Computed values

crystal & symmetry & system & method & remark & result \\
\hline
RhPd4 & R-3m, No. 166 & neutral palladium vacancy (next to 12 Pd), 35-atom simulation cell & r²SCAN & - & mean outward shift of the defect site's first shell of neighbours -0.042 Å; largest shift of a host atom 0.050 Å \\
Ca2YAgSe4 & P2/m & neutral Ag-on-Ca antisite (site 1 of 2), 32-atom cell, from the pure elements & MACE-MPA-0 (machine-learned potential) & - & defect formation energy 3.8 eV \\
NiAl2 & - & (100) film, about 8 Å thick ({100} on the underlying tetragonal axes) & DFT-LDA & - & work function 4.8 eV \\
VNi3Se4 & P-43m, No. 215 & manganese-on-vanadium substitution, 1-in-4 replacement & AM05 & - & density of states within about 0.4 eV of the Fermi level 0.860 states/eV per atom; spin polarisation near the Fermi level -4.27 %; net spin moment of the cell 3.104 μB; largest spin moment on one atom 1.550 μB \\
VPt4(110) surface & I4/m, No. 87 & 4.3-Å-thick slab & PBEsol+DMFT & - & calculated band gap 0.0 eV \\
rock-salt MgSe & - & - & ωB97X & - & median energy of the optical transitions 11.26 eV \\
In8As5Sb3 & Pm, No. 6 & titanium-on-indium substitution (site 8 of 8), 1-in-16 replacement & HSE & doubtful: the cell isn't fully relaxed & calculated widest gap near the Fermi level 0.262 eV; calculated gap between filled and empty levels 0.262 eV; net spin moment of the cell 1 μB; largest spin moment on one atom 0.926 μB \\
beta-FeSi2 & - & beryllium-on-silicon substitution (site 2 of 2), 1-in-16 replacement & PBEsol+DMFT & - & largest lasting moment of a d shell in the paramagnet 0.926 μB; largest instantaneous moment of a d shell 1.843 μB \\
AlB2N2P(100) surface & I-4m2, No. 119 & 7.4-Å-thick slab & r²SCAN & - & surface energy 1.5 J/m2 \\
Al2SiS(110) surface & I-42d, No. 122 & 15.7-Å-thick slab & r²SCAN+D4 & - & electron affinity 4.4 eV \\
Al7BSb8 & Imm2, No. 44 & - & LAK & doubtful: it includes the strain energy of another functional's geometry & energy of formation 0.0 eV/atom \\
Ga6PAs3Sb2 & C2 & - & HSE & - & calculated widest gap near the Fermi level 0.916 eV; calculated gap between filled and empty levels 0.916 eV \\
TiMo4(10-11) surface & R-3m, No. 166 & 11.0-Å-thick slab & MGGAC & - & calculated band gap 0.0 eV \\
WMo4S4Se6 & Cm, No. 8 & two-dimensional crystal, 1-layer & r²SCAN+D3(BJ) & - & calculated band gap 1.7 eV \\
V4AuAlC2(11-20) surface & P-6m2, No. 187 & 7.2-Å-thick slab & r²SCAN+SOC & - & density of states within about 0.2 eV of the Fermi level 0.749 states/eV per atom \\
Pd8AgZn2 & - & thin (010)-oriented layer, about 10 Å thick, orientation given in the ordered crystal's axes, with gold in place of the outermost palladium & GGA-PBEsol & - & work function 5.1 eV \\
NaAlI4(100) surface & I-4, No. 82 & 17.8-Å-thick slab & DFT-LDA & - & calculated band gap 3.6 eV \\
Nb3Cu & P4/nmm, No. 129 & neutral copper-on-niobium antisite (next to 1 Cu and 13 Nb), supercell of 32 atoms, under copper-rich conditions & r²SCAN & - & defect formation energy 0.7 eV \\
TiTa5W6 & C2/m, No. 12 & neutral tungsten vacancy (next to 6 Ta and 2 Ti), 24-atom simulation cell & r²SCAN & - & density of states within about 0.4 eV of the Fermi level 0.961 states/eV per atom \\
MgPdGa(100) surface & Pnma, No. 62 & 11.6-Å-thick slab & r²SCAN & - & mean distance to the nearest neighbour 2.617 Å; distance between the film's outermost nuclei 10.89 Å; shortest distance between two atoms 2.484 Å \\
2H-TaS2 & P63/mmc & Mg substituting for Ta, 1 in 8 & rev-vdW-DF2 & doubtful: the cells may differ in a second way, such as a distortion that only some of them made, so their differences needn't come from the stated change & density of states within about 0.4 eV of the Fermi level 0.555 states/eV per atom \\
Cd5S2SeTe2 & Cm, No. 8 & - & HSE & - & shortest distance between two atoms 2.547 Å \\
SiS2(100) surface & Pna2_1, No. 33 & 11.7-Å-thick slab & HSE & - & mean distance to the nearest neighbour 2.074 Å; distance between the film's outermost nuclei 9.428 Å; shortest distance between two atoms 1.967 Å \\
V3Mo2Ru & P4/mmm & - & HSE & - & density of states within about 0.2 eV of the Fermi level 0.505 states/eV per atom \\
Ca2ScO3(001) surface & Immm, No. 71 & 19.7-Å-thick slab & GGA-PBEsol & - & density of states within about 0.2 eV of the Fermi level 0.301 states/eV per atom \\
Pd2Cu3Ga8 & Cmmm & (010) surface, 18.4 Å film & optPBE-vdW & doubtful: it includes the strain energy of another functional's geometry & surface energy 1.0 J/m2 \\
CoSeBr & C2/m, No. 12 & - & rVV10 & - & hole mass (harmonic mean over directions) 1.558 m_e; shear modulus (Hill average) 19.46 GPa; Young's modulus (Hill average) 49.95 GPa; Poisson's ratio (Hill average) 0.283 \\
GeSi7 & P2/c, No. 13 & neutral germanium self-interstitial, 32-atom simulation cell & GFN1-xTB (tight binding) & - & calculated gap between filled and empty levels 0.096 eV \\
PVS4 & C2/m, No. 12 & - & SevenNet-0 (machine-learned potential) & doubtful: it includes the strain energy of another functional's geometry & energy of formation -0.5 eV/atom \\
Mn4FeNi5 & P4/mmm, No. 123 & - & HSE & - & calculated band gap 0.0 eV \\
delta-MoN & P6_3mc, No. 186 & iridium-on-molybdenum substitution (site 1 of 2), doped with 12.5% iridium & GGA-PBEsol & - & density of states within about 0.4 eV of the Fermi level 0.389 states/eV per atom \\
TiPdNi4 & F-43m & neutral Ti vacancy, 24-atom cell & r²SCAN & - & mean outward shift of the defect site's first shell of neighbours 0.008 Å; largest shift of a host atom 0.019 Å \\